Calculated properties

| formula | symmetry | system | method | result | measured |
|---|---|---|---|---|---|
| NiPdF6 | R-3 | - | r2SCAN+U | crystal density 4.94 g/cc; signed distance to the hull of all other phases (positive above) -74 meV per atom | - |
| Cs2HfCl4F2 | C2/m | - | r2SCAN+rVV10 | crystal density 4.01 g/cc; signed distance to the hull of all other phases (positive above) 36 meV per atom; cohesive energy of the solid 4.54 eV atom⁻¹ | - |
| CaGe3Se4 | Pm | - | r2SCAN+rVV10 | crystal density 4.94 g/cc; signed distance to the hull of all other phases (positive above) 65 meV per atom; cohesive energy of the solid 3.85 eV atom⁻¹ | - |
| TmFe2Si2 | I4/mmm | - | r²SCAN | crystal density 7.37 g/cc; signed distance to the hull of all other phases (positive above) -44 meV per atom; D(E_F) 0.29 per eV per atom | - |
| NaTc3As2 | C2/m | - | r²SCAN | crystal density 7.14 g/cc; signed distance to the hull of all other phases (positive above) -34 meV per atom; cohesive energy of the solid 4.58 eV atom⁻¹; D(E_F) 0.45 per eV per atom | - |
| defect chalcopyrite mercury thiogallate | - | - | r²SCAN | crystal density 4.85 g/cc; signed distance to the hull of all other phases (positive above) -28 meV per atom; cohesive energy of the solid 3.24 eV atom⁻¹ | density = 4.95 g/cm³ (chalcopyrite type) |
| BaCu2As4 | Fddd | - | r²SCAN | crystal density 6.02 g/cc; signed distance to the hull of all other phases (positive above) -3 meV per atom; cohesive energy of the solid 3.51 eV atom⁻¹; D(E_F) 0.24 per eV per atom | - |
| MnSb2O4 | P42/mbc | - | r²SCAN | crystal density 5.27 g/cc; signed distance to the hull of all other phases (positive above) 9 meV per atom; cohesive energy of the solid 4.37 eV atom⁻¹ | density = 5.31 g/cm³ (Pb3O4 type, X-ray density) |
| Ag3VO4 | I-42m | - | r²SCAN | crystal density 6.00 g/cc; signed distance to the hull of all other phases (positive above) 37 meV per atom; cohesive energy of the solid 4.31 eV atom⁻¹ | - |
| Y3Ag4Ge4 | Immm | - | r2SCAN+rVV10 | crystal density 7.52 g/cc; signed distance to the hull of all other phases (positive above) 10 meV per atom; cohesive energy of the solid 4.41 eV atom⁻¹; D(E_F) 0.21 per eV per atom | - |
| Mg2CdZnO4 | I-42m | - | r²SCAN | crystal density 4.71 g/cc; signed distance to the hull of all other phases (positive above) 99 meV per atom; cohesive energy of the solid 4.28 eV atom⁻¹ | - |
| Ca2In2S5 | P-3m1 | - | optB86b-vdW | crystal density 3.47 g/cc; signed distance to the hull of all other phases (positive above) 34 meV per atom | - |
| In2CTe | I-42d | - | r²SCAN | crystal density 6.28 g/cc; signed distance to the hull of all other phases (positive above) 445 meV per atom; cohesive energy of the solid 3.47 eV atom⁻¹ | - |
| Na2ZnSiO4 (sodium zinc orthosilicate) | Pc | - | r²SCAN | crystal density 3.39 g/cc; signed distance to the hull of all other phases (positive above) -19 meV per atom; cohesive energy of the solid 4.80 eV atom⁻¹ | density = 3.4 g/cm³ (single crystal) |
| Hf2Ti3C4 | C2/m | - | r²SCAN | crystal density 8.17 g/cc; signed distance to the hull of all other phases (positive above) 23 meV per atom; cohesive energy of the solid 7.33 eV atom⁻¹; D(E_F) 0.33 per eV per atom | - |
| La7Rh3 | P63mc | - | GGA-PBEsol | crystal density 7.65 g/cc; signed distance to the hull of all other phases (positive above) -21 meV per atom; D(E_F) 1.09 per eV per atom | - |
| Mg2Pd3Au | Pmmm | ISPIN = 1 | r²SCAN | crystal density 9.78 g/cc; D(E_F) 0.227 per eV per atom | - |
| Rh2NbGa | I4/mmm | - | r²SCAN | crystal density 10.39 g/cc; signed distance to the hull of all other phases (positive above) -34 meV per atom; cohesive energy of the solid 5.71 eV atom⁻¹; D(E_F) 0.35 per eV per atom | - |
| NbAsO5 (niobium oxide arsenate) | C2/c | - | r2SCAN+rVV10 | crystal density 5.52 g/cc; signed distance to the hull of all other phases (positive above) 45 meV per atom; cohesive energy of the solid 5.55 eV atom⁻¹ | - |
| Ir4Cu2B3 | Amm2 | - | r²SCAN | crystal density 15.23 g/cc; signed distance to the hull of all other phases (positive above) 1 meV per atom; cohesive energy of the solid 6.30 eV atom⁻¹; D(E_F) 0.28 per eV per atom | - |
| MgMo2O4 | Fd-3m | - | r2SCAN+U | crystal density 5.49 g/cc; signed distance to the hull of all other phases (positive above) -4 meV per atom | - |
| ZnSc2S4 | Fd-3m | - | r²SCAN | crystal density 3.26 g/cc; signed distance to the hull of all other phases (positive above) 3 meV per atom; cohesive energy of the solid 4.90 eV atom⁻¹ | - |
| MgGa | I41/a | - | r²SCAN | crystal density 4.13 g/cc; signed distance to the hull of all other phases (positive above) 6 meV per atom; cohesive energy of the solid 2.44 eV atom⁻¹; D(E_F) 0.30 per eV per atom | - |
| YAu2 | I4/mmm | - | r²SCAN | crystal density 12.81 g/cc; signed distance to the hull of all other phases (positive above) -68 meV per atom; cohesive energy of the solid 4.56 eV atom⁻¹; D(E_F) 0.35 per eV per atom | - |
| Cu2InSn2 | P4/nmm | - | r²SCAN | crystal density 7.61 g/cc; signed distance to the hull of all other phases (positive above) 215 meV per atom; cohesive energy of the solid 3.13 eV atom⁻¹; D(E_F) 0.40 per eV per atom | - |
| GdBN2 | R-3c | - | r²SCAN | crystal density 7.09 g/cc; signed distance to the hull of all other phases (positive above) -9 meV per atom; cohesive energy of the solid 6.54 eV atom⁻¹ | density = 7.06 g/cm³ (rhombohedral, X-ray density, X-ray diffraction) |
| TiAs | P63/mmc | - | r²SCAN | crystal density 5.90 g/cc; signed distance to the hull of all other phases (positive above) -156 meV per atom; cohesive energy of the solid 4.83 eV atom⁻¹; D(E_F) 0.47 per eV per atom | - |
| Dy5Se7 | C2/m | - | r²SCAN | crystal density 7.33 g/cc; signed distance to the hull of all other phases (positive above) 17 meV per atom; D(E_F) 0.13 per eV per atom | - |
| AuGeTe | Pmn21 | - | r2SCAN+D4 | crystal density 8.50 g/cc; signed distance to the hull of all other phases (positive above) 42 meV per atom; D(E_F) 0.32 per eV per atom | - |
| calcite-type aluminum orthoborate | - | - | r2SCAN+rVV10 | crystal density 3.62 g/cc; signed distance to the hull of all other phases (positive above) -21 meV per atom; cohesive energy of the solid 6.73 eV atom⁻¹ | - |
| CsTl4Sb2 | Cmmm | - | r2SCAN+rVV10 | crystal density 8.13 g/cc; signed distance to the hull of all other phases (positive above) 29 meV per atom; cohesive energy of the solid 2.43 eV atom⁻¹; D(E_F) 0.31 per eV per atom | - |
| Yb2Zn17 | R-3m | - | r²SCAN | crystal density 8.19 g/cc; signed distance to the hull of all other phases (positive above) -1 meV per atom; cohesive energy of the solid 1.76 eV atom⁻¹ | - |